Simulation summary

compound; symmetry; functional; result; experiment
Ta₅NbN₁₀; No. 38; DFT-HSE06; "frequency of the highest optical mode at Γ in the computed cell 903.0 cm-1; energy relative to the composition-weighted average of Ta₃N₅ and Nb₃N₅ in their Cmcm forms 2.431 meV/atom"; -
SrCa3O8; P2; DFT-HSE06; "frequency of the highest optical mode at Γ in the computed cell 956.5 cm-1; energy relative to the composition-weighted average of SrO₂ and CaO₂ in their C2/c forms 11.74 meV/atom"; -
CoCN₂; No. 194; PET-OMat-S (machine-learned potential); frequency of the highest optical mode at Γ in the computed cell 1919 cm-1; -
LaCo₂NiC; No. 123; PET-OMat-S (machine-learned potential); frequency of the highest optical mode at Γ in the computed cell 485.0 cm-1; -
AgHfNbO₅; No. 15; DFT-PBEsol; frequency of the highest optical mode at Γ in the computed cell 893.4 cm-1; -
CsCl-type CoTi; -; PET-OMat-S (machine-learned potential); frequency of the highest optical mode at Γ in the computed cell 263.9 cm-1; -
Cu₃AsSe₄; No. 215; DFT-PBEsol; "frequency of the highest optical mode at Γ in the computed cell 218.1 cm-1; isotropic Poisson ratio (VRH) 0.370; polycrystalline longitudinal sound velocity 4.189 km s⁻¹; transverse wave speed cT in a polycrystalline solid 1.903 km s⁻¹; Debye temperature from elastic constants 231.5 K"; "Cu3AsSe4 (I-42m): longitudinal speed of sound = 3.5 km/s (298 K, ultrasound), transverse speed of sound = 2.1 km/s (298 K, ultrasound); Cu3AsSe4 (sphalerite, F-43m): Debye temperature = 169 K"
In₃B₂As₅; No. 44; PET-MAD-S 1.6 (machine-learned potential); frequency of the highest optical mode at Γ in the computed cell 581.0 cm-1; -
Rb₂N₂F; No. 12; PET-MAD-S 1.6 (machine-learned potential); frequency of the highest optical mode at Γ in the computed cell 1944 cm-1; -
Sn₃GeO₈; No. 148; DFT-r2SCAN; "frequency of the highest optical mode at Γ in the computed cell 691.3 cm-1; energy relative to the composition-weighted average of SnO₂ and GeO₂ in their Pa3̄ forms 4.001 meV/atom"; -
Sr₂CuAg₃Te₄; No. 21; DFT-HSE06; "frequency of the highest optical mode at Γ in the computed cell 134.2 cm-1; energy relative to the composition-weighted average of SrAg₂Te₂ and SrCu₂Te₂ in their I4/mmm forms 13.85 meV/atom"; -
KPbF3; Pmmn; DFT-r2SCAN; frequency of the highest optical mode at Γ in the computed cell 454.0 cm-1; -